DFT results

We ran DFT-r2SCAN on a Ga atom (neighbours O at 1.83, 1.89 and 1.90 Å; H at 1.61 Å; nearest metal Zn at 3.01 Å; 1.61 Å from the defect) at an O vacancy holding two H (charge 0; as two H on metals; the missing O was bonded to 1 In, 1 Ga and 1 Zn; nearest metals Ga at 1.7 Å, Zn at 1.8 Å, In at 2.7 Å, Zn at 2.8 Å and In at 3.5 Å) in InGaZnO₄ in a low-density amorphous state at 5.24 g/cm³ (remark: not checked against measurements; a learned potential made the glass; with the core hole its sign may differ) and found that its initial-state chemical shift of the Ga 1s binding energy from its mean in the defect-free film is 0.19 eV and its change in the atom's initial-state Ga 1s binding energy on introducing the defect is 0.43 eV.